DFT results

* gas-phase reaction Al(Me-amd)(CH3)2 → Al(Me-amd) + C2H6, Me-amd: N,N'-dimethylacetamidinate: PBE0-D3(BJ) (remark: not checked against measurements) ΔH_r(T = 298 K) 183.8 kJ/mol, ΔS at 298 K and 1 bar 144 J/(mol K)
* gas-phase oxidative addition Ir(MeCp) + CH3OH → IrH(CH3O)(MeCp): PW6B95-D3(BJ)//ωB97X-D3(BJ) (remark: the same calculation in ωB97M-V missed its lab check on transition metals' reaction enthalpies; strong spin-orbit coupling is left out) ΔH_r(T = 298 K) -270.2 kJ/mol
* the gas-phase reaction Ta(NtBu)(NEtMe)3 → Ta(NtBu)(NHMe)(NEtMe)2 + C2H4: PBE0-D3(BJ) (remark: not checked against measurements) 298 K reaction enthalpy 94.9 kJ/mol, reaction entropy change at 298 K, 1 bar 176 J/(mol K)
* gas-phase oxidative addition Ru(acac)2(CO) + HCl → RuH(acac)2Cl(CO), acac: acetylacetonate: r2SCAN-D4//ωB97X-D3(BJ) (remark: the same calculation in ωB97M-V missed its lab check on transition metals' reaction enthalpies; a species has a lower, rearranged form) ΔH_r(T = 298 K) 2.2 kJ/mol